clean TiN (100) facet, reaction GaMe3 → GaMe2* + Me* (GaMe3 = trimethylgallium) at a full inhibitor layer of aniline (bound by aniline → C6H6N* + ½ H2; 4.5 per nm²), less one molecule per cell,, in-plane cell area 1.78 nm²
functional: rev-vdW-DF2//r²SCAN+rVV10
remark: not checked against measurements
energy of the adsorbed products relative to the separated reactants: -0.17 eV

a-Al2O3 with a surface OH coverage of 7.2 per nm², reaction O-H* + SiH2Cl2 → O-SiH2Cl* + HCl, in-plane cell area 1.11 nm²
functional: rev-vdW-DF2//r²SCAN+rVV10
remark: r2SCAN+rVV10 missed its lab check on barriers; a lower path may exist; an adduct forms first, over the path's highest saddle; one patch of a glass that a learned potential made; the saddle covers only part of the step; the slab has a lower form
transition-state energy of an earlier step on adsorption (relative to the separated reactants): -0.30 eV